Calculated properties

CaO2, (001) film, about 14 Å thick, with Ba for the outermost Ca | HISS | calculated band gap: 2.27 eV
PtFeO₂, (11-20)-oriented slab, about 8 Å thick (on the ordered crystal's own axes), with Ni for the outermost Fe | HSE03 | calculated band gap: 0.00 eV
AgAs₂ [P2₁/c] | sX-LDA | calculated band gap: 0.74 eV
RbGdSe₂ [R-3m] | HISS | calculated band gap: 2.86 eV
Nb₂MnPd [P4/mmm] | HSE03 | calculated band gap: 0.00 eV
Cu₃Al(10-10) [P6₃/mmc], 8.9 Å film | MGGAC | calculated band gap: 0.00 eV
BaSrSi [Pnma] | BLYP (remark: doubtful: the gap is so narrow that the bands may be crossed or inverted) | calculated band gap: 0.05 eV
Ta₅W₂ [R-3m] | HISS | calculated band gap: 0.00 eV